{"compound": "cobalt aluminum oxide (Co3AlO6)", "space_group": "R-3, rhombohedral", "method": "r2SCAN", "density ρ [g cm⁻³]": 5.88, "decomposition energy ΔEd (compound minus competing phases) [meV atom⁻¹]": 25, "cohesive energy Ec [eV atom⁻¹]": 5.28}